First-principles data

We ran optB88-vdW//rev-vdW-DF2 on the surface reaction CH₃CH₂I_ads → C₂H₅_ads + I_ads on Mo(110) with 5.3 × 10¹⁴ cm⁻² of preadsorbed Br (1.12 nm² cell) (remark: the same calculation in rev-vdW-DF2 missed its lab check on clean surfaces' barriers; the layer rearranges into a higher form than its reference, and a lower one may exist) and found that its barrier height from the adsorbed reactant to the transition state is 0.39 eV, its activation barrier for the back reaction starting from separately adsorbed products is 1.59 eV and its change in transition-state energy from the clean surface, with both energies relative to the gas is 0.66 eV. When *CH₃CH(CH₃)OH → *CH₃CH(CH₃)O + *H on CH₃*-precovered Ru(0001), 5.9 CH₃* nm⁻² (1.02 nm² cell) is calculated with rev-vdW-DF2 (remark: this method missed its lab check on clean surfaces' barriers), the barrier height from the adsorbed reactant to the transition state is 0.53 eV and the change in transition-state energy from the clean surface, with both energies relative to the gas is 0.15 eV. When the reaction Rh(acac)(CO)2* → Rh(CH3C(O)CHC(CH2)O)(CO)2* + H* on Rh(211) precovered with 5.6 CH3 per nm² (1.78 nm² cell, acac: acetylacetonate) is calculated with r2SCAN+rVV10//rev-vdW-DF2 (remark: the same calculation in rev-vdW-DF2 missed its lab check on clean surfaces' barriers; the slab's lower magnetic state isn't used), the barrier height from the adsorbed reactant to the transition state is 0.44 eV and the ETS relative to the gas-phase reactant is -2.53 eV. When HCOOH* decomposition to COOH* + H* over Ir(111) in the presence of coadsorbed ethylcyclopentadienyl (EtCp) at 1.2 nm⁻² (1.61 nm² cell) is calculated with RPBE//rev-vdW-DF2 (remark: the reactant is unbound in this method, so this means little), the barrier height from the adsorbed reactant to the transition state is 0.66 eV. We ran RPBE//rev-vdW-DF2 on the reaction HfH(cyclo[CCHCHCHCH])(NH)* → Hf(cyclo[CCHCHCHCH])(NH)* + H* on Hf/N-terminated HfN(100) and found that its barrier height from the adsorbed reactant to the transition state is 1.24 eV. We ran rev-vdW-DF2 on the reaction NH* → H* + N* on Al/Cu-terminated η2-CuAl(001) (axes b < c < a) (remark: this method missed its lab check) and found that its barrier height from the adsorbed reactant to the transition state is 1.72 eV. We ran RPBE//rev-vdW-DF2 on Cu(hfac)(cod)(ads) → Cu(cyclo[CH₂CH₂CHCHCH₂CHCHCH])(hfac)(ads) + H(ads) on Al-terminated θ-CuAl₂(001) bearing 1.6 CH₃CH(CH₂)CH₃ per square nanometre (1.83 nm² cell, cod: 1,5-cyclooctadiene, hfac: hexafluoroacetylacetonate) (remark: the surface itself rearranges; an adsorbed state may be short-lived; it may split as it lands; the layer has a lower arrangement that the search missed) and found that its barrier height from the adsorbed reactant to the transition state is 1.30 eV. We ran optB88-vdW//rev-vdW-DF2 on loss of one H atom from adsorbed CNH to the surface, forming CN* and H*, on Al-terminated NiAl(100) (remark: the same calculation in rev-vdW-DF2 missed its lab check) and found that its barrier height from the adsorbed reactant to the transition state is 1.59 eV.